Simulation summary

Formula; System; Functional; Remark; Distance from the top atomic plane of the lower layer to the bottom atomic plane of the upper layer [Å]; Δφ (electrostatic potential in vacuum, above minus below) [mV]; Rigid-layer shear mode frequency [cm-1]; Interlayer breathing mode frequency in the rigid-layer approximation [cm-1]; Change in average atomic-site electrostatic potential from the bottom layer to the top layer [mV]; Sheet density of electrons donated by the lower layer to the upper layer [×10¹² cm⁻²]
a bilayer of α-In2Se3 (fourfold side up) on α-In2Se3 (fourfold side down) in AbBcA BaCcB stacking; under a vertical pressure of 0.5 GPa, sites lettered from the bottom, anions in capitals; r2SCAN+rVV10; "not checked against measurements; a layer's own planes slip at some shifts, so it may keep its form only by symmetry"; 2.976; 22.4; 13.8; 24.2; 21.9; -0.84